First-principles data

compound, symmetry, method, result
Ni2TaSe3, #11, "PBEsol+DMFT at 600 K with a fixed double counting, paramagnetic", "PM-state E_gap (DMFT) 0.0 eV; m*/m_DFT from DMFT 1.5; linear specific-heat coefficient γ (DMFT, per f.u.) 13.7 mJ/(mol K²); largest unscreened (instantaneous) local moment along one axis within DMFT 1.04 μB; largest long-lived local moment along one axis in paramagnetic DMFT 0.2 μB"
Ag3Hf2F14, C2/m, GGA-PBE, density 5.22 g/cm³; energy relative to the most stable decomposition products 0 meV per atom; crystal binding energy relative to isolated atoms 4.42 eV atom⁻¹
La2CuAu2, #127, GGA-PBE, density 9.51 g/cm³; energy relative to the most stable decomposition products 124 meV per atom; crystal binding energy relative to isolated atoms 4.16 eV atom⁻¹; DOS at the Fermi level 0.94 per eV per atom
plumbous hydroxide, #157, r²SCAN+rVV10, volume per atom 12.4 A^3/atom